DFT results

r2SCAN meta-GGA gives A15 V3Ir [Pm-3n] a density of 10.65 g/cm³, an energy above competing phases of -146 meV/atom, a cohesive energy of 5.85 eV/atom and a states at Fermi level of 0.45 per eV per atom.
DFT (PBEsol) predicts that Heusler Co2FeGe has a density of 9.07 g/cm³, an energy above competing phases of -7 meV/atom and a states at Fermi level of 0.90 per eV per atom.
r2SCAN meta-GGA predicts that lanthanum bismuth oxide (La3BiO7) [Cmcm] has a density of 6.96 g/cm³, an energy above competing phases of -62 meV/atom and a cohesive energy of 6.02 eV/atom.
r2SCAN meta-GGA gives KAlO2 [Fd-3m] a density of 2.56 g/cm³, an energy above competing phases of 80 meV/atom and a cohesive energy of 5.26 eV/atom.
r2SCAN meta-GGA gives the Sc-Mo compound Sc2Mo [P4/nmm] a density of 4.82 g/cm³, an energy above competing phases of 45 meV/atom, a cohesive energy of 4.52 eV/atom and a states at Fermi level of 0.76 per eV per atom.
r2SCAN+rVV10 gives silver mercury gallium selenide (AgHg2GaSe4) [I-42m] a density of 6.96 g/cm³, an energy above competing phases of 14 meV/atom and a cohesive energy of 2.68 eV/atom.
r2SCAN meta-GGA gives Ba2CuOsO6 [I4/m] a density of 7.74 g/cm³, an energy above competing phases of 13 meV/atom, a cohesive energy of 5.23 eV/atom and a states at Fermi level of 0.63 per eV per atom.
r2SCAN meta-GGA predicts that Sr2Ga2O5 [Ima2] has a density of 5.49 g/cm³, an energy above competing phases of 25 meV/atom and a cohesive energy of 5.18 eV/atom.